Calculated properties

B3LYP-D4/C-PCM run on second saddle point along the reaction coordinate for Si–N cleavage by HF2⁻ in water (SiCN modeled as a Si(CH2SiH3)(OH)2-NHSiH3 cluster), 3 further explicit waters, etchant at 1 mol/L, associative path; at this point: Si-N breaks finished: internuclear distance of the scissile Si–N bond to the leaving group = 2.434 Å, magnitude of the unstable-mode frequency = 136 cm⁻¹
B3LYP-D4/C-PCM run on TS1 for cleavage of the Si–N bond of Si(NHSiH3)2(OH)–NHSiH3 (silicon nitride cluster model) by aqueous NH3, 3 further explicit waters, etchant at 1 mol/L, associative path; at this point: Si-N forms finished: internuclear distance of the scissile Si–N bond to the leaving group = 1.949 Å, magnitude of the unstable-mode frequency = 128 cm⁻¹, length of the partially formed Si-N bond = 2.537 Å, attack angle relative to the bond to the leaving group = 178 degrees
ωB97X-D3(BJ) run on transition state of the gas-phase reaction Si(CH3)2(N(CH3)2)2 + cyclo[OSiH2OSiH2OSiH2] → Si(CH3)2(N(CH3)2)(OSiH2OSiH2OSiH2N(CH3)2), singlet path; second reactant: a molecular model of a siloxane ring of three Si; surface modeled: silica finished: length of the breaking Si–N bond = 1.93 Å, order of the breaking silicon-nitrogen bond from Mayer analysis = 0.71, length of the breaking Si–O bond = 1.83 Å, order of the breaking silicon-oxygen bond from Mayer analysis = 0.68, r_Si–O (forming bond) = 1.81 Å, MBO(Si···O) for the bond being formed = 0.75
B3LYP-D4/C-PCM run on second transition state in the aqueous cleavage of the Si-N bond of Si(NHSiH3)(NH2)2-NH2 (a cluster model of silicon nitride) by F⁻, 3 further explicit waters, etchant at 1 mol/L, associative path; at this point: H transfer finished: internuclear distance of the scissile Si–N bond to the leaving group = 1.899 Å, magnitude of the unstable-mode frequency = 1050 cm⁻¹